r²SCAN gives Mn2CoNaS4 (Pmn21, #31) a formation energy of -0.9 eV/atom.